| formula | symmetry | functional | remark | enthalpy of mixing ΔH_mix from the Fm-3m end members Pd6AlIn and Pt6AlIn [meV per atom] |
|---|---|---|---|---|
| monoclinic InAlPt3Pd3 | C2/m, no. 12 | DFT-LDA | doubtful: it includes the strain energy of another functional's geometry | -6.015 |